AgMnO3 (space group P-1)
functional: r²SCAN+U
closest Mn–O contact distance: 1.87 Å
closest Ag–O contact distance: 2.10 Å

FeMg30NbO32 (space group P4/mmm)
functional: r²SCAN+U
closest Mg–O contact distance: 2.01 Å
closest Fe–O contact distance: 2.13 Å
closest Nb–O contact distance: 2.22 Å

ordered Rh2ZnSn0.5Si0.5 (space group P4/mmm)
functional: r2SCAN
C11: 305 GPa
C12: 150 GPa
C13: 175 GPa
C33: 257 GPa
C44: 94.3 GPa
C66: 117 GPa

IrTi3Zr2 (space group R-3m)
functional: r2SCAN
formation energy per atom: -0.47 eV/atom

Mn5Sn (space group Cmmm)
functional: r2SCAN
resistivity × MFP, worst axis: 25.6 ×10⁻¹⁶ Ω m²

CsF4KMg (space group I4mm)
functional: r²SCAN shifted to the HSE06 gap
refractive index extrapolated to infinite wavelength: 1.46
clamped-ion dielectric permittivity ε(∞): 2.12
refractive index at 589 nm: 1.46
Δn (long-wavelength limit): 0.004
birefringence at 589 nm: 0.004
νd: 94

Mg2Ag5In3 (space group C2/m)
functional: r2SCAN
absorptive part of the interband relative permittivity at 0.5 eV: 72
absorptive part of the interband relative permittivity at 0.75 eV: 68
absorptive part of the interband relative permittivity at 1 eV: 47
absorptive part of the interband relative permittivity at 1.25 eV: 36
absorptive part of the interband relative permittivity at 1.5 eV: 31
absorptive part of the interband relative permittivity at 2 eV: 23

Sr2AgSn3 (space group Pmm2)
functional: r2SCAN
atomic volume: 31.1 Å³/atom

La2PSr (space group R3m)
functional: r²SCAN+rVV10
Fermi-level DOS projected onto Sr 4d orbitals (per eV per Sr atom): 0.26
Fermi-level DOS projected onto La 5d orbitals (per eV per La atom): 0.34
Fermi-level DOS projected onto La 4f orbitals (per eV per La atom): 0.032
Fermi-level DOS projected onto P 3p orbitals (per eV per P atom): 0.029

AlPPt5 (space group P4/mmm)
functional: r2SCAN
atomic volume: 14.9 Å³/atom

La3Ni7Zn2 (space group R-3m)
functional: r2SCAN
absorptive part of the interband relative permittivity at 3 eV: 16
absorptive part of the interband relative permittivity at 5 eV: 6.5

Au5In3 (space group Cmmm)
functional: r2SCAN
reflectance at 450 nm: 76 %
reflectance at 550 nm: 78 %
reflectance at 633 nm: 80 %
reflectance at 650 nm: 80 %

CuPd15Zn4 (space group P4/mmm)
functional: r2SCAN
Re(ε) at 633 nm: -9.4
imaginary dielectric function ε2(633 nm): 17

BaSrMg2 (space group Fm-3m)
functional: r2SCAN
reflectance at 450 nm: 56 %
reflectance at 550 nm: 56 %
reflectance at 633 nm: 52 %
reflectance at 650 nm: 50 %

C10H40Mn2N10S6Sn2 (space group P-1)
functional: r²SCAN+rVV10 shifted to the HSE06 gap
n (λ = 589 nm, E at 25° to b): 1.78
index of refraction at 589 nm for light polarized 43° from the c-axis: 1.83
refractive index n at 46° from [100] (λ = 589 nm): 1.87

InK5O4 (space group Pmmn)
functional: r2SCAN
mean K Bader volume: 21.0 Å3
mean In Bader volume: 17.7 Å3
mean O Bader volume: 20.6 Å3